DFT results

compound	space group	method	remark	result
AlGaB2As4	Pm	HLE17	-	direction-averaged hole mass m_h (harmonic mean) 0.189 m₀
TeAsBr	P6_3mc	r²SCAN	-	direction-averaged hole mass m_h (harmonic mean) 0.683 m₀
PtSn2S6	P-31m	r2SCAN+rVV10	doubtful	direction-averaged hole mass m_h (harmonic mean) 1.348 m₀
Bi3LuO4Br4	I4mm	GGA-PBEsol	-	direction-averaged hole mass m_h (harmonic mean) 1.119 m₀
AgPO3 (silver metaphosphate)	C2/m	r²SCAN	-	direction-averaged hole mass m_h (harmonic mean) 1.142 m₀
Ba2CaZnO4	Cmmm	GGA-PBEsol	-	direction-averaged hole mass m_h (harmonic mean) 1.089 m₀; largest normal-mode wavenumber at the simulation cell's Brillouin-zone center 463.4 cm-1
NbGaBa2O6	Fm-3m	mBEEF	doubtful	direction-averaged hole mass m_h (harmonic mean) 1.391 m₀
Ca3PBrI2	Pm	r²SCAN	-	direction-averaged hole mass m_h (harmonic mean) 1.374 m₀
Cu2HgSiSSe3	Cm	r²SCAN	-	direction-averaged hole mass m_h (harmonic mean) 0.267 m₀
AlCdSbSe	R3m	GGA-PBEsol	-	direction-averaged hole mass m_h (harmonic mean) 0.154 m₀; shear modulus (VRH average) 22.34 GPa; Hill-averaged Young's modulus 58.59 GPa; C11 86.00 GPa; C12 35.65 GPa
PbGe2Si3N8	R-3m	r²SCAN	-	direction-averaged hole mass m_h (harmonic mean) 0.944 m₀
MgCd3Sn2O8	R-3m	GGA-PBEsol	doubtful	direction-averaged hole mass m_h (harmonic mean) 1.602 m₀
Li3H3P2	Pm	LDA	-	direction-averaged hole mass m_h (harmonic mean) 0.616 m₀
KH2I	Pmmn	r²SCAN	-	direction-averaged hole mass m_h (harmonic mean) 1.433 m₀
Al3PAsSb	Cm	SOGGA	-	direction-averaged hole mass m_h (harmonic mean) 0.237 m₀
In3GaTe4I4	P1	rVV10	-	direction-averaged hole mass m_h (harmonic mean) 0.323 m₀; shear modulus (VRH average) 7.73 GPa; Hill-averaged Young's modulus 20.23 GPa; largest normal-mode wavenumber at the simulation cell's Brillouin-zone center 210.1 cm-1; ΔH_mix relative to InTeI (C2/m) and GaTeI (C2/m) 3.869 meV atom⁻¹; Poisson's ratio (Voigt–Reuss–Hill average) 0.309
Si2MoWO10	P-1	GGA-PBEsol	doubtful	direction-averaged hole mass m_h (harmonic mean) 3.273 m₀
Au4CsRbP2	I-4m2	r²SCAN	-	direction-averaged hole mass m_h (harmonic mean) 0.480 m₀; shear modulus (VRH average) 4.68 GPa; Hill-averaged Young's modulus 13.42 GPa; Poisson's ratio (Voigt–Reuss–Hill average) 0.434; longitudinal acoustic velocity (polycrystalline average) 2.438 km/s
CsKLi2Te2	P-3m1	GGA-PBEsol	-	direction-averaged hole mass m_h (harmonic mean) 0.654 m₀; shear modulus (VRH average) 11.38 GPa; Hill-averaged Young's modulus 28.37 GPa; C11 35.81 GPa; C12 6.37 GPa
AgCuB2S4	I-4	r²SCAN	-	direction-averaged hole mass m_h (harmonic mean) 0.853 m₀; largest normal-mode wavenumber at the simulation cell's Brillouin-zone center 646.0 cm-1; ΔH_mix relative to CuBS2 (I-42d) and AgBS2 (I-42d) 35.03 meV atom⁻¹
SnPb2MgSeS3	Pm	HSE	-	direction-averaged hole mass m_h (harmonic mean) 0.191 m₀; ΔH_mix relative to MgPb2SnS4 (P2/m) and MgPb2SnSe4 (P2/m) 0.726 meV atom⁻¹
BiMoN3	Cmcm	mBEEF	doubtful	direction-averaged hole mass m_h (harmonic mean) 1.168 m₀
BaSnF4 (barium tetrafluorostannate)	Amm2	r2SCAN+rVV10	-	direction-averaged hole mass m_h (harmonic mean) 1.867 m₀
ZnLiCsS2	C2/c	r²SCAN	-	direction-averaged hole mass m_h (harmonic mean) 0.742 m₀; largest normal-mode wavenumber at the simulation cell's Brillouin-zone center 340.4 cm-1